Crystal	Theory	Remark	Result
amorphous SiO2-Ta2O5-Al2O3 (28 mol% Ta2O5 and 5.3 mol% Al2O3, balance SiO2)	r2SCAN	a learned potential made the glass	ΔE_form -2.946 eV per atom
amorphous Al58Si35Ba7 oxynitride with 40% N	r2SCAN with HSE06's shift	a learned potential made the glass	calculated E_Tauc 4.79 eV; n at 633 nm 1.814
amorphous Fe64Ni18B10Ta8	r2SCAN	a learned potential made the glass	mass density ρ_m 8.867 g/cc; average number of nearest neighbors per atom 12.3; mean bond length ⟨d⟩ 2.545 Å; per-atom formation energy 0.0590 eV per atom
amorphous Al37Hf35Zr28 oxide	r2SCAN+rVV10	a learned potential made the glass	mass density ρ_m 6.320 g/cc; modulus of elasticity 143 GPa; cation coordination number (mean) 5.75; mean bond length ⟨d⟩ 2.025 Å; per-atom formation energy -3.52 eV per atom